Computed values

crystal  space group  case  functional  remark  ²⁷Al principal hyperfine constant A_ii (smallest in magnitude) [MHz]  intermediate-magnitude principal component of A(²⁷Al) [MHz]  principal ²⁷Al hyperfine coupling of largest magnitude [MHz]
sapphire (Al2O3)  -  point defect H(i), charge 0, spin 1/2, about S6 symmetry, nucleus: Al with 6 O at 1.89 to 1.97 Å and 1 H at 1.93 Å, 1.93 Å from the atom with the most spin, mean of 2 alike  HSE06  this charge is never the stable one; the isotropic part lacks core polarization  -21.3  -30.0  -30.0
wurtzite AlN  P63mc  (C(N) + H(i)) complex, charge +1, spin 1/2, about Cs symmetry, nucleus: Al with 3 N at 1.87 to 1.88 Å and 1 C at 2.00 Å, 2.0 Å from the atom with the most spin  HSE06  the isotropic part lacks core polarization  -20.4  -20.5  -21.1